Simulation summary

PET-OMAD-S (machine-learned potential) gives MgCd₅ [P6̄2m] (remark: doubtful: it relaxed to a cell whose proportions differ from the given one's by over 8%) a ΔE_mix vs. P63/mmc Cd and P63/mmc Mg of -48.05 meV atom⁻¹. LAK gives Mg₅Cd [P6̄2m] (remark: doubtful: it includes the strain energy of another functional's geometry) a ΔE_mix vs. P63/mmc Cd and P63/mmc Mg of -32.70 meV atom⁻¹.